Calculations on the gas-phase dissociation TeH(SiH3) → TeH + SiH3 with ωB97M-V//ωB97X-D3(BJ) (remark: not checked against measurements) yield a bond dissociation energy at 0 K of 2.63 eV.
Calculations on gaseous POBr2⁻ (singlet, anion of: dibromooxophosphorus) with ωB97X-D3(BJ) yield a Hirshfeld charge on the P atom of 0.15 e, a Hirshfeld charge on the O atom of -0.43 e and a Hirshfeld charge on each Br atom of -0.36 e.
Calculations on cluster of 4 Al atoms on Al(111) (lowest-energy non-flat-lying structure) with r2SCAN+rVV10 yield a shortest Al-Al distance within the cluster of 2.62 Å, a shortest distance to a surface Al atom of 2.64 Å, a net Hirshfeld spin moment on the cluster of 0.0 μB and an adhesion energy against the free cluster frozen in this shape (positive if bound) of 6.44 eV.
With r2SCAN+rVV10 on rescaled PBEsol geometries, we obtain for the step along [1-11] on the (110) surface of MoSi2 (C11b structure, unreconstructed, one layer high, from the vicinal (3 2 -1) surface with terraces 9.8 Å wide, second lowest-energy edge termination in PBEsol at midway chemical potentials, whose least coordinated atom is Si with 5 neighbours, with 1 more Si atom per period than the crystal and its terraces would have) (remark: such dipoles came out smaller than the few measured ones) a step dipole moment per period (positive if it lowers the work function) of -0.733 D.
With r2SCAN molecular dynamics, we obtain for one impact of a neutral 14.3 eV Xe atom on bare Pt(111) surface (incidence angle 45° from the surface normal, impact parameters 1.84 and 1.91 Å to two top-layer Pt atoms, slab at 0 K, depth measured from the topmost host atom, positive inward) (remark: one trajectory, not a mean) a gain in potential energy (at 251.2 fs) of 3.99 eV and a gain in potential energy (at 292.6 fs) of 3.07 eV.
With DFT (r2SCAN), we obtain for an O atom (bonded to 1 In and 3 Zn; 3.44 Å from the defect) at an O vacancy holding one H (charge -1; as H on metal; the missing O was bonded to 4 Zn; nearest metals Zn at 1.1 Å, Zn at 1.6 Å, Zn at 2.2 Å, Zn at 3.2 Å and Zn at 3.3 Å) in amorphous mixed oxide of indium, gallium and zinc in the atomic proportions 1:1:4 (remark: such values missed their lab check; a learned potential made the glass; metals trap two of the electrons, and in HSE06 such forms are almost never as stable as charge +1; includes a lasting rearrangement of the glass) a quadrupole coupling C_Q of ¹⁷O of 2.64 MHz and a field-gradient asymmetry η of 0.47.
With r2SCAN with semicore states, we obtain for an O atom (bonded to 1 In, 1 Ga and 1 Zn at 1.84 to 2.06 Å) in amorphous InGaZnO4 of low density (5.53 g/cm³) (defect-free, quenched sample 5) (remark: such values missed their lab check; a learned potential made the glass) a quadrupole coupling C_Q of ¹⁷O of 4.96 MHz.
With optB88-vdW//rev-vdW-DF2, we obtain for the reaction Si2* → 2 Si* on Si-terminated C54-TiSi2(111) (remark: not checked against measurements; the surface itself rearranges) a reaction energy (each species adsorbed separately) of 0.39 eV.
With B2GP-PLYP-D3(BJ)//ωB97X-D3(BJ), we obtain for the gas-phase dissociative ionization e⁻ + SiH2(tBu) → SiH(tBu)⁺ + H + 2 e⁻ (remark: not checked against measurements) a thermochemical threshold energy at 0 K of 10.60 eV.
With DD-r2SCAN, we obtain for N<sub>Ga</sub> in hexagonal gallium nitride (ground-state structure at each charge state q) (remark: not checked against measurements) a relaxation volume (charge 0) of -6.0 Å³, a slope of the formation energy with tensile biaxial strain in the (001) plane (charge 0) of 346 meV/% and a slope of the formation energy with tensile strain under uniaxial stress along [100] (charge 0) of 117 meV/%.
With ωB97M-V//ωB97X-D3(BJ), we obtain for the reaction GaO(OH)(g) + e⁻ → GaO⁻(g) + OH(g) (remark: not checked against measurements) a thermochemical threshold energy at 0 K of 1.15 eV.
Calculations on a Zn atom (bonded to 4 O at 1.90 to 2.17 Å) in amorphous mixed oxide of indium, gallium and zinc in the atomic proportions 2:1:3 (melt-quench model no. 1, without defects) with DFT (r2SCAN) (remark: such values missed their lab check; a learned potential made the glass) yield a quadrupole coupling C_Q of ⁶⁷Zn of 28.4 MHz and a field-gradient asymmetry η of 0.53.
Calculations on gaseous Ir(PF3) (name: (trifluorophosphine)iridium) with ωB97M-V//ωB97X-D3(BJ) yield a ground-state spin multiplicity of 2.
With PBE0-D3(BJ), we obtain for the gas-phase reaction MoOF3 → MoOF2 + F a bond dissociation enthalpy at 298 K of 442.9 kJ/mol and a reaction entropy at 298 K and 1 bar of 124 J/(mol K).
Calculations on a Ge dangling bond (backed by two Si and one Ge) with added F near the interface of SiO2 on relaxed Si0.25Ge0.75(001) (at a depth of 0.9 Å in the Si<sub>0.25</sub>Ge<sub>0.75</sub> from interface 1) with DFT (r2SCAN) (remark: one site in one model; the site was built around H, so may be tight; a lower structure may be missing; not checked against measurements) yield a binding energy (positive if bound) relative to interstitial F 8.6 Å into the Si0.25Ge0.75 (Fermi level at the VBM of Si0.25Ge0.75) of 2.28 eV, a binding energy (positive if bound) relative to interstitial F 8.6 Å into the Si0.25Ge0.75 (Fermi level at mid-gap of Si0.25Ge0.75) of 1.82 eV and a binding energy (positive if bound) relative to interstitial F 8.6 Å into the Si0.25Ge0.75 (Fermi level at the CBM of Si0.25Ge0.75) of 1.35 eV.
With transition-state theory on HSE06-D3(BJ)//r2SCAN+rVV10, we obtain for the reaction SiH2Cl2(g) → SiH2Cl* + Cl* (dissociative adsorption; SiH2Cl goes to the Ge atom and Cl to the Si atom) at the two atoms of one dimer (bare Si and bare Ge) on otherwise H-covered Si0.75Ge0.25(001)-2×1, strained to the lattice of Si (−1.0%) (2.36 nm² cell) (remark: r2SCAN+rVV10 missed its lab check on barriers; a barrierless path may exist; one random arrangement of the alloy) a log10 of the rate constant of crossing the barrier in s⁻¹ (from the adsorbed state, 800 °C) of 11.1 and a log10 of the rate constant of crossing the barrier in s⁻¹ (from the adsorbed state, 1000 °C) of 11.2.
With rev-vdW-DF2, we obtain for CH<sub>2</sub>(ads) on Cu(111) (remark: this method missed its lab check) a formation energy (against CH4(g) and H2(g)) of 1.81 eV.
With ωB97M-V/SMD//B3LYP-D4, we obtain for Si–Si bond breaking by F⁻ attack on SiH<sub>2</sub>(OH)-SiH<sub>2</sub>SiH<sub>3</sub> in water (cluster model for Si) (3 additional explicit H₂O, etchant at 1 mol L⁻¹, associative reaction path) (remark: this method missed its lab check) an electronic energy of the product complex relative to the separated reactants of -126.6 kJ/mol.
With DFT (LDA), we obtain for perovskite-phase LaScO<sub>3</sub> ((111) epitaxial film at a biaxial misfit strain of 0%, P21/c phase, pseudocubic axes chosen so that a ≤ b ≤ c) (remark: the same calculation in PBEsol on the r2SCAN+rVV10 structure missed its lab check; functionals give different space groups) an optical permittivity along a of 5.00, an optical permittivity along b of 5.15 and an optical permittivity along c of 5.15.
With PBE0-D3(BJ)//ωB97X-D3(BJ), we obtain for the gas-phase dissociative electron attachment e⁻ + WCl5(SH) → WCl5 + SH⁻ (remark: not checked against measurements) a thermochemical threshold energy at 0 K of -0.75 eV.
With HISS, we obtain for a dangling bond on an N atom bonded to three Al, near the Al<sub>2</sub>O<sub>3</sub>–Al<sub>0.25</sub>Ga<sub>0.75</sub>N(0001) interface (1.1 Å into the Al0.25Ga0.75N from interface 2, the N face, (000-1), of Al0.25Ga0.75N against Al2O3, total charge +1, reaction: among the atoms of N-H + H on an anion, a step that breaks N-H, Al-O and O-H and forms N-H and O-H) (remark: one path at one site in one model; not checked against measurements) an energy of the initial state relative to the neutral dangling bond alone, H2 in the gas and a hole at the valence edge of Al0.25Ga0.75N of -5.59 eV and an energy of the final state relative to the neutral dangling bond alone, H2 in the gas and a hole at the valence edge of Al0.25Ga0.75N of -4.70 eV.
Calculations on Te on O's site in monoclinic HfO2 in P21/c (in its lowest form at each charge) with DFT (r2SCAN) (remark: the supercell may bias an open shell's anisotropy; not checked against measurements) yield a slope of the formation energy with tensile biaxial strain in the (001) plane (charge -1, Fermi level at the valence band top) of -487 meV/% and a slope of the formation energy with tensile strain under uniaxial stress along [100] (charge -1, Fermi level at the valence band top) of -134 meV/%.
With CCSD(T)//PBE0-D3(BJ), we obtain for the gas-phase reaction BH3(CO) → BH3 + CO a bond dissociation enthalpy at 298 K of 94.1 kJ/mol.
Calculations on the reaction NH3(g) → N(surface) + 3/2 H2(g) on Ru(0001) slab, initially bare, with N surface coverage of 5.3 atoms per square nanometre (0.76 nm² surface cell) with r2SCAN+rVV10 (remark: this method missed its lab check) yield a mean reaction energy (from zero up to this coverage) of -0.06 eV.